First-principles data

- heavily doped ZnTe (F-43m) with 3.12% substitution of Zn by Ga ([Ga] = 5.6×10²⁰ cm⁻³), without spin-orbit coupling, r2SCAN+rVV10 cell size and shape kept as before doping, periodically spaced neutral dopants: TASK on r2SCAN geometries (remark: not checked against measurements) theoretical mean energy of the majority-spin impurity band in the gap (above the valence band edge) 1.83 eV, theoretical bottom of the majority-spin impurity band in the gap (above the valence band edge) 1.57 eV, theoretical top of the majority-spin impurity band in the gap (above the valence band edge) 1.90 eV, filling of the majority-spin impurity band in the gap 100 %, share on Ga of the majority-spin impurity band in the gap 31 %, share on Ga's neighbors of the majority-spin impurity band in the gap 51 %
- cubic BN (F-43m) with Ge on 6.25% of the N sites (5.3×10²¹ cm⁻³), periodic array of neutral dopants, at the undoped r2SCAN lattice, site symmetry -43m, no spin-orbit coupling: LAK on r2SCAN geometries (remark: not checked against measurements; another form is close in energy, and other methods may prefer it; its carriers are neither clearly free nor bound; the valence band edge is ill-defined) theoretical mean energy of the majority-spin impurity band in the gap (above the valence band edge) 1.51 eV, theoretical bottom of the majority-spin impurity band in the gap (above the valence band edge) 1.09 eV, theoretical top of the majority-spin impurity band in the gap (above the valence band edge) 2.08 eV, filling of the majority-spin impurity band in the gap 100 %, share on Ge of the majority-spin impurity band in the gap 35 %, share on Ge's neighbors of the majority-spin impurity band in the gap 28 %